formula  space group  case  method  result  experiment
cubic MnAl (manganese aluminum)  Pm-3m, cubic  biaxially strained by -0.8% in the (110) plane  r²SCAN+SOC  D(E) averaged from about 0.2 eV below to about 0.2 eV above E_F 0.526 states/eV per atom; maximum local spin moment 3.331 μ_B; largest absolute orbital contribution to an atom's magnetic moment 0.012 μ_B  unstrained MnAl (τ, P4/mmm): ordered moment 1.94 μB (for Mn)
NaPCO  R-3  -  r2SCAN  calculated bandgap energy 3.25 eV  -